Simulation summary

Hf$_{7}$O$_{16}$Pb$_{2}$ (space group R$\bar{3}$, rhombohedral), +3.6% [1$\bar{1}$00]/[0001] shear strain by DFT-r2SCAN -> strain energy 5.030 meV per atom, shearing stress 3.558 GPa
K$_{2}$SSe$_{3}$SrZn$_{2}$ (space group P1, triclinic), P1 chemical order, 41% hetero-pairs by r2SCANh (remark: doubtful: it includes the strain energy of another functional's geometry) -> energy relative to the ordered Cm structure -5.103 meV per atom
HgBe4SSe4 (space group R3m) by DFT-r2SCAN -> volume per atom 18.7 Å³/atom
As$_{3}$Ca$_{3}$Mg$_{6}$NSb$_{2}$ (space group P31m, trigonal) by DFT-HSE06 -> m$_{e}$* 0.19 m₀